First-principles data

BeCd3Te3S (space group Cm)
functional: DFT (r2SCAN)
ρ: 5.458 g/cm³
nearest-neighbor distance averaged over all atoms: 2.431 Å
unit-cell parameter a: 8.670 Å
unit cell dimension b: 8.776 Å
cell parameter along the c axis: 7.397 Å
∠(a, c) of the conventional cell: 124.6 °